crystal & symmetry & system & method & remark & result \\
\hline
TiSi & Pnma & Ir migration by the vacancy mechanism, on Ti's site, paired with a vacancy of Ti, axes b < c < a, rich limits set by the pure elements or spontaneous vacancies, ignoring other compounds & PBEsol on r²SCAN geometries & the same calculation in r2SCAN missed its lab check; diffusion in real samples may be far faster & activation energy of diffusion with equilibrium vacancies, Ti-rich 6.22 eV; activation energy of diffusion with equilibrium vacancies, Si-rich 4.51 eV \\
single Mg atom adsorbed on monolayer 1T-PtSe$_2$ & - & not reacted with the substrate & r²SCAN+rVV10 & this method missed its lab check & E$_{bind}$ vs. free atom (> 0 if bound) 0.99 eV \\